bixbyite indium oxide (space group Ia3̄), N substituting for O adjacent to Mg substituting for In (N_O–Mg_In), charge +1, spin 1/2, on the In site with 6 O at a mean 2.19 Å, about C1 symmetry, nucleus: Mg with 5 O at 2.02 to 2.12 Å and 1 N at 2.34 Å, part of the defect, 2.34 Å from the atom with the most spin / DFT-HSE06 / ²⁵Mg quadrupolar coupling constant C_Q 11.1 MHz / electric field gradient asymmetry parameter 0.56 / net spin within the atom's Voronoi cell 0.011 electrons / net s-electron spin within the atom's projector augmented-wave sphere -0.002 electrons / atomic d spin population ρ_d (PAW sphere) 0.002 electrons
amorphous In-Ga-Zn oxide (In:Ga:Zn = 2:1:2), O atom (bonded to 2 In, 1 Ga and 1 Zn at 1.90 to 2.39 Å), defect-free, quenched sample 5 / HSE06 on r²SCAN geometries (remark: such values missed their lab check; a learned potential made the glass) / ¹⁷O C_Q -3.14 MHz
In-Zn-O in the amorphous phase (In:Zn at. ratio 1:3), O atom (neighbours Zn at 1.94 Å (which has 3 O), Zn at 2.01 Å (4 O), Zn at 2.02 Å (4 O), Zn at 2.15 Å (4 O); 1.52 Å from the defect) at an O vacancy (charge +2; the missing O was bonded to 4 Zn; nearest metals Zn at 1.8 Å, Zn at 1.9 Å, Zn at 2.0 Å, Zn at 2.1 Å and Zn at 3.0 Å) / LAK on r²SCAN geometries (remark: such values missed their lab check; a learned potential made the glass) / ¹⁷O C_Q 2.19 MHz / quadrupolar asymmetry parameter η_Q 0.36
bare NiSi(010), in the setting Pnma, whose b is the shortest axis, surface Ni atom (bonded to 4 Si, and to N of the adsorbate; 0.4 Å above the adsorbate-free surface's top heavy atom) beside intact adsorbed Hf(NEtMe)4, coverage 0.44 per nm² / r²SCAN ΔSCF on r²SCAN+rVV10 geometries (remark: its lab check passed, but had no case like this; the thin slab distorts; the surface is metastable, as it has a lower form) / ΔBE(Ni 2p3/2) vs. the substrate peak -0.64 eV / Ni 2p3/2 BE shift from the substrate line (initial-state part only) -0.56 eV / core-hole screening contribution to the Ni 2p3/2 BE shift relative to the substrate signal -0.08 eV
reactant complex of the gas-phase abstraction Rh(Me-amd)(CO)2 + NH2 → Rh(CH3NC(CH2)NCH3)(CO)2 + NH3, doublet; Me-amd: N,N'-dimethylacetamidinate / ωB97X-D3(BJ) / entropy change from the isolated reactants at 298 K and 1 bar -115.4 J/(mol K) / total Hirshfeld charge of the reactant 1 fragment 0.01 e / net spin population (α − β) on the first reactant moiety 0.01
sub-surface interstitial S below Ni(100) in its ferromagnetic state, 1.8 S/nm², most stable site at a depth of 2.15–4.3 Å / r²SCAN+rVV10 on rescaled rev-vdW-DF2 geometries (remark: the same calculation in rev-vdW-DF2 missed its lab check on pure metals; a host atom moved far off its site) / absorption energy (μ_S = E(H₂S) − E(H₂), gas-phase references, exothermic negative) 1.46 eV / energy with respect to surface-adsorbed S 4.39 eV
bare Pt(111), O atom (bonded to C, and to Pt of the surface) of intact adsorbed HCOOH, coverage 0.94 per nm² / r²SCAN on r²SCAN+rVV10 geometries / O Bader charge (ground state) -1.13 e / Bader charge of O with the core hole (hole charge included) -0.71 e / increase in the adsorbate's Bader electron population with the core hole (an overestimate of the charge transfer) 0.55
HfO₂ (hafnium oxide) (space group Pca2₁), Sc substituting for Hf adjacent to C substituting for O (Sc_Hf–C_O), charge +3, at a 3-fold site of O, C1 symmetry, local vibrational mode: the 2nd highest of 3, an asymmetric O-C-O stretch / RPBE at r²SCAN's lattice (remark: its lab check passed, but had no case like this) / ω_harm 1132 cm^-1
ferroelectric LiTaO3 (space group R3c), Au on Li's site, with the pure elements as reservoirs / DFT-HSE06 (remark: not checked against measurements) / formation energy (E_F = E_g/2) 5.89 eV / defect charge state q (E_F at midgap) 0.00 e / charge-state +4 formation energy (E_F at the VB maximum) -2.22 eV / charge-state +2 formation energy (E_F at the VB maximum) 1.42 eV / charge-state 0 formation energy (E_F at the VB maximum) 5.89 eV
gas-phase ligand exchange PtH2(CH3)Cp + AlH3 → PtH3Cp + AlH2(CH3) / PBE0-D3(BJ)//ωB97X-D3(BJ) (remark: not checked against measurements; one step's saddle wasn't found in DFT) / enthalpy of the singlet transition state for step 1 of 2 relative to the separated reactants at 298 K 18.7 kJ/mol
ordered Mg₀.₂₅Zn₀.₇₅Se (space group P4̄3m), F interstitial (Fᵢ), ordered phase of the alloy, optimal growth conditions for incorporation, F chemical potential -4.31 eV relative to its elemental reference / r²SCAN with HSE06 band edges (remark: a lower state may be missing; not checked against measurements) / charge-state +1 formation energy (E_F at the VB maximum) 2.03 eV / charge-state -1 formation energy (E_F at the VB maximum) 3.06 eV / formation energy (E_F = E_g/2) 1.74 eV
missing O atom near the interface of amorphous HfO₂ with amorphous SiO₂, depth in a-HfO₂ = 2.0 Å, relative to interface 1 / DFT-r2SCAN (remark: one site in one model; a metastable level in HSE06; a nearby site is lower; a lower state of another sort isn't counted; the same calculation in HSE06 missed its lab check) / +1/0 CTL referenced to the VBM of amorphous HfO₂ 2.98 eV
polar orthorhombic (Pca21) HfO2 with Y on 12.5% of the cation sites and compensating vacancies on 3.12% of the O sites, (001) film at 0% biaxial strain, one quasi-random Hf28Y4O62 cell, uniform polarization reversal with oxygen crossing the cation planes, through Pbcm / r²SCAN+rVV10 / volume per cation at the transition state 33.43 Å^3 / calculated electronic band gap (at the transition state) 3.78 eV
cubic yttrium oxide (space group Ia3̄), vacant O site adjacent to Zr substituting for Y (Va_O–Zr_Y), charge 0, spin 1/2, on the Y site with 6 O at a mean 2.28 Å, about C1 symmetry, nucleus: Zr with 5 O at 2.08 to 2.32 Å, part of the defect and with the most spin / DFT-HSE06 (remark: the isotropic part is numerically unsure by about 3 MHz; the isotropic part lacks core polarization) / ⁹¹Zr hyperfine interaction tensor eigenvalue closest to zero -15.1 MHz / ⁹¹Zr hyperfine interaction tensor eigenvalue of second-largest magnitude -17.6 MHz / largest-magnitude principal value of the ⁹¹Zr hyperfine tensor -37.3 MHz
Ta₂N (ditantalum nitride) (space group P3̄1m), Y diffusion by exchange with a vacancy, Ta-site substitutional–vacancy pair, vacancy also on the Ta site / optB86b-vdW on r²SCAN geometries (remark: not checked against measurements; activation energies built on it missed their lab check) / migration barrier within the (001) plane 3.56 eV / E_m (3D), upper bound 4.11 eV / E_saddle,max (solute hops) − E_min (solute–vacancy pair) 2.31 eV
transfer of one hydrogen atom from AlH(CH₃)₂* to the surface, leaving Al(CH₃)₂*, on I-modified Al₃Sc(111) (Al/Sc-terminated, 5.2 preadsorbed I/nm²), slab area 1.16 × 10⁻¹⁴ cm² per cell / optB88-vdW//rev-vdW-DF2 (remark: the same calculation in rev-vdW-DF2 missed its lab check on clean surfaces' barriers; it binds differently on the clean surface) / TS energy shift, covered minus clean surface, gas-referenced 0.45 eV
a free-standing (101) film of 6 cation layers cut from tetragonal (P42/nmc) ZrO2, indexed on a 3.6 × 3.6 × 5.2 Å cell, bare, doped with 1 Be for Zr and 1 O vacancy per 45 Å² cell, dopants in the outermost cation layer / one-shot HSE06 on r²SCAN+rVV10 orbitals and geometries (remark: not checked against measurements; the k-mesh can miss a band edge) / dopant-side surface ionization potential 7.28 eV / ionisation potential of the surface furthest from the dopants 7.37 eV / electron affinity of the surface near the dopants 2.31 eV / E_EA at the face opposite the dopant side 2.40 eV / calculated electronic band gap (counting any surface states) 4.97 eV
bilayer of GaSe-type Ga2SSe (Se-Ga-Ga-S from the bottom) on GaSe in AbbA AccA stacking, anion positions in capital letters, lowest plane first, strained to remove the lattice mismatch / optB86b-vdW (remark: not checked against measurements; sensitive to the choice of valence shells) / energy difference from the AbbA BaaB stacking 65.87 meV per unit cell / d_int (distance between the layers' facing atomic planes) 3.845 Å
near-interface Si vacancy in Si₃N₄/Si(111), 4.6 Å on the Si side of interface 1, site bonded to 4 Si atoms / HISS (remark: one site in one model; a nearby site is lower; a lower state of another sort isn't counted; the same calculation in HSE06 missed its lab check) / (+1/0) charge transition level above the Si VBM 0.31 eV / (0/-1) charge transition level above the Si VBM 0.96 eV
the gas-phase reaction [RhCl(CO)2]2 → 2 RhCl(CO)2 / ωB97M(2)//PBE0-D3(BJ) (remark: not checked against measurements) / dissociation enthalpy at 298 K 274.9 kJ/mol
ordered Mg₀.₁₂₅Zn₀.₈₇₅Se (space group F4̄3m), Sc substituting for Zn (Sc_Zn), ordered alloy, Wyckoff position 4b, coordinated by 4 Se at an average distance of 2.47 Å / DFT-r2SCAN / net atomic charge of Sc from Bader analysis, defect charge state +1 1.79 e
RuTi (space group Pm3̄m), Pd substituting for Ti (Pd_Ti), chemical-potential range limited by precipitation of the pure elements or by vacancies forming spontaneously, without other compounds as competing phases / optB86b-vdW on r²SCAN geometries (remark: not checked against measurements; may not be converged with the cell's size) / dissolution energy of Pd from bulk Pd (Ru-rich) 0.47 eV / dissolution energy of Pd from bulk Pd (Ti-rich) 2.00 eV
In replacing Cu at the Σ5 (310) symmetric tilt boundary about [001] in the θ phase CuAl₂, one segregated atom for every 0.91 nm² of boundary / RPBE (remark: not checked against measurements) / Rice-Wang embrittlement energy per solute atom, signed negative for embrittlers and positive for cohesion enhancers, solute at its lowest-energy site on either fracture surface -1.83 eV
In-Zn-O in the amorphous phase (In:Zn at. ratio 5:1), Zn atom (bonded to 4 O; 2.70 Å from the defect) at interstitial H (charge +1; as a hydroxyl; nearest metals In at 2.7 Å, Zn at 2.7 Å, In at 2.8 Å, In at 2.9 Å and In at 3.2 Å) / LAK on r²SCAN geometries (remark: such values missed their lab check; a learned potential made the glass; includes a lasting rearrangement of the glass) / ⁶⁷Zn C_Q 38.5 MHz